Calculated properties

ZnMgS₂ (space group Pna2₁) by r²SCAN => electron effective mass along [001] 0.24 m0, electron effective mass along b 0.26 m0, electron m* (∥ a) 0.27 m0
Zr₂Te₄O₁₁Br₂ (space group P1̄) by r2SCAN+rVV10 => electron effective mass along an axis tilted 5 degrees from [101] 1.2 m0, electron effective mass along an axis tilted 3 degrees from [11̄1̄] 2.0 m0, electron effective mass along an axis tilted 12 degrees from [110] 5.0 m0
C₁₁H₁₇NO₂ (space group P2₁) by r2SCAN+rVV10 => electron effective mass along b 0.85 m0, electron m* (∥ a) 3.5 m0
C₄H₉NO₂ (space group C2/c) by r2SCAN+rVV10 => effective mass of electrons at an angle of 5° to the normal of the ab plane 4.8 m0, electron effective mass along b 6.7 m0, electron effective mass at 5° from the a axis 16 m0